First-principles data

When a Cr-on-Fe substitution (Cr_Fe) in lithium iron silicate (space group Pmn2₁) (substitution level 1/4) is calculated with DFT-PBEsol, the substitutional energy is -0.22 eV.

When a Si-on-Ga substitution (Si_Ga) (site 2 of 3) in In₄Ga₃AlSb₈ (space group Cm) (substitution level 1/6) is calculated with DFT (LDA) (remark: doubtful: it includes the strain energy of another functional's geometry), the substitutional energy is 1.18 eV.